First-principles data

With r²SCAN, we obtain for the (101) surface of BeZnSi2P4 (I-4) (ending in half a plane of Zn over P) an average surface energy of 1.37 J/m2 and a directionally averaged mean tensile surface stress f of 0.5 N/m.

Calculations on the Sn_In-Si_In associate in CuAu-I ordered In0.5Ga0.5As (long-range-ordered alloy) with r²SCAN yield a pairing energy (positive if bound) for Si_In[+] + Sn_In[+] -> (Si_In-Sn_In)[2+] of -0.25 eV.

With r2SCAN+rVV10, we obtain for the (001) BaPt2P surface (I41/amd) (outermost layer a half layer of Pt, subsurface BaP) a WF of 1.86 eV.

With r²SCAN, we obtain for the (001) ErPdSn surface (Pnma) (outermost layer Er, subsurface PdSn) a directionally averaged tensile surface stress of 1.3 N/m.

Calculations on Sb on Ge's site in diamond-cubic Ge (Fd-3m) (in the growth that favours it most) with r2SCAN with HSE06 band edges (remark: further charges may be stable) yield a defect formation energy ΔH_D,q (q = +1, E_F = E_V) of 0.39 eV, a defect formation energy ΔH_D,q (q = 0, E_F = E_V) of 1.16 eV and a defect formation energy ΔH_D,q (q = -1, E_F = E_V) of 2.57 eV.

With r2SCAN+rVV10, we obtain for Y2MnCo (R3m) a calculated monolayer bandgap E_g of 0.00 eV.

With r2SCAN with HSE06 band edges, we obtain for P on Se's site in marcasite-type FeSe2 (Pnnm) (in the growth that favours it most) (remark: further charges may be stable) a defect formation energy ΔH_D,q (q = 0, E_F = E_V) of 0.60 eV and a defect formation energy ΔH_D,q (q = -1, E_F = E_V) of 1.33 eV.

With r²SCAN, we obtain for the (100) Ba2ZrTaO6 surface (Fm-3m) (outermost layer a half layer of Ba2O2, subsurface ZrTaO4) a directionally averaged tensile surface stress of 2.8 N/m.